Ni8RuRh2 (C2/m, #12) / r²SCAN / states at the Fermi level per eV per atom of its element (Ni 3d) 0.96 / states at the Fermi level per eV per atom of its element (Ru 4d) 0.96 / states at the Fermi level per eV per atom of its element (Rh 4d) 0.77
Sr3Au4Al2 (C2/m, #12) / r²SCAN / states at the Fermi level per eV per atom of its element (Sr 4d) 0.56 / states at the Fermi level per eV per atom of its element (Au 5d) 0.076 / states at the Fermi level per eV per atom of its element (Al 3p) 0.93
ordered PbZr0.5Ti0.5O3 (Cm, #8) / r²SCAN / distance to the next valence band 0.78 eV
Cu5Zn2Ga2 (C2/m, #12) / r²SCAN / electrons per atom (filled shells, Ga 4p) 3.0 / band centre from the Fermi level (filled shells, Ga 4p) -3.84 eV
YTaSn (P4/nmm, #129) / r²SCAN / electrons per atom (filled shells, Y 4d) 2.1 / band centre from the Fermi level (filled shells, Y 4d) -1.88 eV / electrons per atom (filled shells, Ta 5d) 4.0 / band centre from the Fermi level (filled shells, Ta 5d) -1.76 eV / electrons per atom (filled shells, Sn 5s) 1.3 / band centre from the Fermi level (filled shells, Sn 5s) -7.99 eV
Sr2RhPt3Ga4 (P-4m2, #115) / r²SCAN / states at the Fermi level per eV per atom of its element (Sr 4d) 0.32 / states at the Fermi level per eV per atom of its element (Rh 4d) 0.28 / states at the Fermi level per eV per atom of its element (Pt 5d) 0.21 / states at the Fermi level per eV per atom of its element (Ga 4s) 0.068 / states at the Fermi level per eV per atom of its element (Ga 4p) 0.41
BaSrMgS3 (Pnma, #62) / r2SCAN+rVV10 / mean Bader basin volume (Ba) 26.7 Å³ / mean Bader basin volume (Sr) 19.3 Å³ / mean Bader basin volume (Mg) 6.0 Å³ / mean Bader basin volume (S) 34.5 Å³
LiPO3 (P21/c, #14) / r²SCAN / hole mass (along a) 2.5 m_e
CrS2 (Fd-3m, #227) / r²SCAN / reflectance (450 nm) 36 % / reflectance (550 nm) 25 % / reflectance (633 nm) 23 % / reflectance (650 nm) 23 %
TbBi2O4I (P4/mmm, #123) / r²SCAN (remark: 4f levels left out) / energy above hull 0.0 meV/atom / density 8.58 g/cm³ / formation energy with spin-orbit coupling -2.006 eV/atom
Rb3K2AgBr6 (C2/m) / r2SCAN+rVV10 / electron density of states mass 0.39 m_e / effective density of conduction states at 300 K 6.2e+18 per cm³ / distance to the next conduction band 2.31 eV / hole mass 13 m_e / hole density of states mass 19 m_e / effective density of valence states at 300 K 2e+21 per cm³
C16H20O2S (P-1, #2) / r2SCAN+rVV10 / calculated least direct gap 3.88 eV